Calculated properties

Crystal, Space group, Case, Functional, Remark, Result
S8 Sn3 Zr1, R-3m, -, GAM, -, formation energy -0.4 eV per atom
Ba3SrLi3AgAs4, Cm, -, DFT-PBEsol, doubtful, mean electron effective mass 0.38 electron masses
Ag1 Al2 Y1 Zn1, I4mm, -, DFT-r2SCAN, -, resistivity at 300 K 13 μΩ cm
ordered Rb0.5Cs0.5ZnAs0.25P0.75, Cm, -, DFT-PBEsol, -, volume 27 Å³ per atom
Sc3RuAg2, P4/mmm, +1% uniaxial strain along [001], DFT-PBEsol, -, calculated band gap 0.0 eV
O1 Y4, Pm-3m, -, DFT-r2SCAN, -, "Drude plasma energy (mean over directions) 3.856 eV; resistivity times mean free path, ρλ (mean over directions) 10.83 10⁻¹⁶ Ω m²"
ordered Zr0.5Ti0.5Al3, P4/mmm, -, DFT-PBEsol, -, resistivity at 300 K 11 μΩ cm
Co3 Cu1 Ta2, R-3m, sheared by +4.5% between the [0001] and [1-100] axes, SG4, -, density of states within about 0.2 eV of the Fermi level 1.051 states/eV per atom; energy relative to the unstrained cell 8.157 meV/atom; shear stress 4.754 GPa
InAlGa2As4, I-4, -, PBE0, -, volume 24 Å³ per atom
K4 O3 Pd2 S3, Cm, -, DFT-r2SCAN, doubtful, hole mass (harmonic mean over directions) 3.181 m_e
As1 Te2, C2/m, -, PET-OMat-S (machine-learned potential), without LO-TO splitting, highest zone-center phonon frequency 207 cm⁻¹
Ge1 Ni1 Ti1, Pnma, -, DFT (LDA), -, formation energy -0.8 eV per atom
Cs1 F6 Ga1 Zn1, P312, fixed CsZnAlF6 cell, DFT-PBEsol, without LO-TO splitting, highest zone-center phonon frequency 510 cm⁻¹
ordered Ga0.625Al0.375Sb0.5As0.5, Amm2, uniaxial strain ε = +1.5% along [100], DFT-PBEsol, doubtful: the gap is so narrow that the bands may be crossed or inverted, calculated band gap 0.1 eV
Mn1 Ta1 Zr2, Immm, fixed TaNb2Mn cell, DFT-r2SCAN, without LO-TO splitting, highest zone-center phonon frequency 287 cm⁻¹
Ag1 Al1 Zr1, P-6m2, uniaxial strain ε = -1.5% along [0001], DFT-r2SCAN, -, volume 19 Å³ per atom